reaction SiCl2(CO)(g) + e⁻ → SiCl(CO)(g) + Cl⁻(g) by B2GP-PLYP-D3(BJ)//ωB97X-D3(BJ) (remark: not checked against measurements) => E_th (thermochemical, 0 K) 0.27 eV
NH2⁺ + AlCl(NH2) + 2e⁻ fragmentation channel of gas-phase AlCl(NH2)2 under electron impact by CCSD(T)//ωB97X-D3(BJ) (remark: not checked against measurements) => E_th (thermochemical, 0 K) 15.72 eV